Computed values

r2SCAN gives a neutral Gd vacancy in tetragonal gadolinium cuprate (Gd2CuO4) in I4/mmm, no. 139 (under gadolinium-rich conditions) an E_f of 12.73 eV. HSE06 predicts that the (10-11) surface of Rb5InPb8 in R-3m (ending in half a plane of Rb over Rb and Pb, from the bulk band edges) has an ionisation energy of 2.46 eV. HSE06 gives a pair made of C at the Si position and Sn at the Si position in α-quartz silica in P3_221, no. 154 (remark: the host may rearrange around C_Si–Sn_Si(-2)) a net magnetic moment of the defect with charge -2 of 0 μ_B. r2SCAN with HSE06 band edges predicts that N at the Ge position in cubic RhNbGe in F-43m, no. 216 (remark: further charges may be stable) has a no. of unpaired e⁻ (charge +1) of 0.00 and a no. of unpaired e⁻ (charge -2) of 1. r2SCAN predicts that the half-Heusler titanium nickel tin (100) surface in F-43m, no. 216 (outermost layer Ni, subsurface TiSn and, on the other side, outermost layer TiSn, subsurface Ni) has a surface energy γ̄ (mean of top and bottom surfaces) of 2.09 J m⁻² and a mean surface stress (f_xx + f_yy)/2 (tension positive) of 1.7 N/m. r2SCAN+rVV10 with HSE06 band edges predicts that a Nd-on-K antisite in rhombohedral NdKS2 in R-3m, no. 166 (growth conditions most conducive to defect formation) (remark: further charges may be stable) has a defect formation enthalpy with the Fermi energy at midgap of -1.42 eV. HSE06 gives the rhombohedral NdCsTe2 (10-14) surface in R-3m, no. 166 (outermost layer Te, subsurface CsNd, from the bulk band edges) (remark: 4f levels left out) an ionisation energy of 4.71 eV. r2SCAN predicts that the monoclinic Rh2La5 (001) surface in C2/c, no. 15 (outermost layer LaRh, subsurface La) has a work function Φ of 2.97 eV. r2SCAN with HSE06 band edges gives a Fe vacancy in triclinic FeSi4P4 in P1, no. 1 (growth conditions most conducive to defect formation) a defect formation enthalpy with the Fermi energy at midgap of 2.85 eV. r2SCAN with HSE06 band edges predicts that Cu at the C position in 4H-silicon carbide (on the 2a site, fractional coordinates 0, 0, 0.19) (remark: further charges may be stable) has a zero-phonon line for electron capture in charge state +2 of 1.79 eV, a relaxation energy E_rel (electron capture, initial charge +2) of 0.48 eV, an average phonon energy for electron capture in charge state +2 of 63 meV, a HR factor S, lower limit (e⁻ capture, charge state +2) of 7.7, a classical electron capture barrier ΔE_b (initial charge +2) of 0.89 eV and a vertical emission energy for radiative electron capture by the +2 state of 1.31 eV. r2SCAN with HSE06 band edges predicts that F on S's site in LiAg2PS4 in I-42m has a no-phonon line energy for hole trapping by the defect in charge state 0 of 1.55 eV and an E_rel (h⁺ capture at q = 0) of 1.31 eV. r2SCAN with HSE06 band edges gives O vacancy in BaY4Si5O17 in P21/m (site 2a at 0 0 0) (remark: further charges may be stable) a (0/2+) transition level above the valence band of 3.91 eV and a (0/2+) transition level below the conduction band of 2.73 eV. DD-RSH-CAM gives an interstitial N atom in 2H-molybdenum disulfide in P6_3/mmc, no. 194 a FWHM at 300 K of the luminescence from hole capture by a centre of charge -1 of 0.17 eV. r2SCAN predicts that a pair made of La at the Hf position and Si at the Hf position in monoclinic HZO (HfZrO4) in Pc, no. 7 (ordered alloy) (remark: La_Hf–Si_Hf(-1) can rearrange into a lower defect) has a (1-/0) acceptor level above the valence band of 0.49 eV. PBE0 gives a pair made of N at the O position and Y at the Hf position in zircon-type hafnium silicate (remark: the host may rearrange around N_O–Y_Hf(+1)) a (0/1+) donor level above the valence band of 1.90 eV. HSE06 predicts that a native Al interstitial in orthorhombic alumina (Al2O3) in Pbcn, no. 60 (remark: further charges may be stable) has a (2+/3+) triple donor level above the valence band of 4.75 eV, a (2+/3+) triple donor level below the conduction band of 2.74 eV, a (1+/2+) double donor level above the valence band of 5.45 eV, a (1+/2+) double donor level below the conduction band of 2.04 eV, a (0/1+) donor level above the valence band of 7.45 eV and a (0/1+) donor level below the conduction band of 0.04 eV.